First-principles data

| compound | system | theory | remark | result |
|---|---|---|---|---|
| *SiH₂F → *SiH₂ + *F over Pt(111) | - | rev-vdW-DF2 | not checked against measurements | reaction energy E_rxn, non-interacting separate adsorbates 1.37 eV |
| Hf(NH₂)Br₂(a) → Hf(NH₂)Br(a) + Br(a) on HfN(100)-Hf/N | - | rev-vdW-DF2 | this method puts whole depositions too far uphill | reaction energy E_rxn, non-interacting separate adsorbates -0.06 eV |
| the reaction cyclo[CH(CH2CH3)CH2CH2CH2CH2]* → cyclo[C(CH2CH3)CH2CH2CH2CH2]* + H* on Rh(100) | - | optB88-vdW//rev-vdW-DF2 | not checked against measurements | reaction energy E_rxn, non-interacting separate adsorbates 0.17 eV |
| amorphous WO3 | reaction W-O + HCl → W-Cl + H-O of one molecule with one W-O bond, at one 1.7 Å bond picked for a low transition state, with the attacked W bonded to 5 O, and the leaving O to 1 W | rev-vdW-DF2 on r2SCAN+rVV10 geometries | the same calculation in r2SCAN+rVV10 missed its lab check on reaction energies; a learned potential made the glass; other bonds change too; its cells are open ones, with large voids; the search is unsure in glasses with a metal; the attacked bond doesn't fully break | net reaction energy E_rxn (reference: molecule in vacuum and empty glass matrix, negative values favorable) -0.94 eV |